Calculated properties

| compound | system | functional | remark | average length of the stretching bonds [Å] | longitudinal Cartesian force constant between the bonded atoms [eV/Å²] |
|---|---|---|---|---|---|
| (101)-oriented alpha-cristobalite SiO2 with 4.9 Q3 Si-OH surface sites per nm² | band of the Hf-O stretch of OH bonded to Hf (mixed with the motion of the slab's own bonds; one mode per cell) at the reacting site after the step O-HfBr3* + H2O → O-HfBr2(OH)* + HBr (earlier: HfBr4 binds at O-H and loses Br as HBr), 1.6 nm² cell | r2SCAN+rVV10 | the product may have lower forms | 1.908 | 24.9 |